Computed values

Q: What does HSE06 give for a silicon dangling bond back-bonded to three carbon atoms near the interface of Al₂O₃ with the (0001) face of 4H-SiC (0.9 Å into the 4H-SiC from interface 1, the Si face, (0001), of 4H-SiC against Al2O3, total charge +1, reaction: Si-H + H on an anion → bare Si + H2) (remark: one path at one site in one model; the H2 is bound to the site; a doubtful saddle; no saddle lies above both ends; this method missed its lab check)?
A: The energy of the transition state relative to the neutral dangling bond alone, H2 in the gas and a hole at the valence edge of 4H-SiC is -1.48 eV.

Task: estimate the r2SCAN result for a near-interface trivalent carbon defect (C in place of a top-layer Si, bound to three C) in model 4 of the polar-face SiO₂/4H-SiC stack (0.9 Å into the 4H-SiC from interface 1, the Si face, (0001), of 4H-SiC against SiO2, total charge +1, reaction: C-H + H in a bond of the channel → bare C + H2) (remark: one path at one site in one model; the bonds that change differ from those named; the same calculation in HSE06 missed its lab check).
Answer: energy of the transition state relative to the neutral dangling bond alone, H2 in the gas and a hole at the valence edge of 4H-SiC 0.03 eV and energy of the final state relative to the neutral dangling bond alone, H2 in the gas and a hole at the valence edge of 4H-SiC -0.97 eV